DFT results

Formula  Symmetry  Case  Method  Result
TaZrCN  P4/mmm, No. 123  +1.6% uniaxial strain along [001], other dimensions held  GGA-PBEsol  density of states N(E) averaged over approximately EF ± 0.2 eV 0.333 states/eV per atom; Fermi-surface average of vF 8.591 10⁵ m/s; elastic strain energy 4.975 meV per atom; σ (uniaxial, tension positive) 9.087 GPa
VTa4N5  P-6m2, No. 187  -0.8% biaxial strain in the (0001) plane  SCAN  density of states N(E) averaged over approximately EF ± 0.2 eV 0.047 states/eV per atom; elastic strain energy 3.729 meV per atom; average in-plane normal stress (+ tensile, − compressive) -6.799 GPa